Calculations on LiNiZn2 in Fm-3m, cubic with PBEsol yield an electronic DOS in a window of about ±0.4 eV centered on the Fermi energy of 0.374 states/eV per atom.